Calculated properties

## α-quartz SiO2 [P3221], Al on Si's site next to interstitial H, net spin 1 μB at charge -1 and 0 μB at charge -2
HISS results
remark: one charge is never the lowest (negative U); the pair isn't bound at some charges
generalized coordinate change ΔQ, charge states -1/-2: 4.51 amu^½ Å
largest atomic displacement between the -1 and -2 charge states: 1.26 angstrom

## diamond-cubic germanium, substitutional As atom complexed with a substitutional Bi atom (As_Ge–Bi_Ge), net spin moment: 1 μB for charge +1, 0 μB for charge 0
DFT (r2SCAN) results
remark: one charge is never the lowest (negative U); it has rearranged away from the named sites
generalized coordinate change ΔQ, charge states +1/0: 10.82 amu^½ Å
largest atomic displacement between the +1 and 0 charge states: 0.96 angstrom

## rhombohedral LaAlO3 [R-3c], N on O's site, net spin 2 μB at charge +1 and 1 μB at charge 0
HISS results
remark: one charge is never the lowest (negative U); the spin is unsure
generalized coordinate change ΔQ, charge states +1/0: 2.65 amu^½ Å
largest atomic displacement between the +1 and 0 charge states: 0.13 angstrom

## cubic diamond (C), substitutional Mn atom, net spin 1 μB at charge 0 and 0 μB at charge -1
DFT (r2SCAN) results
generalized coordinate change ΔQ, charge states 0/-1: 0.17 amu^½ Å
largest atomic displacement between the 0 and -1 charge states: 0.01 angstrom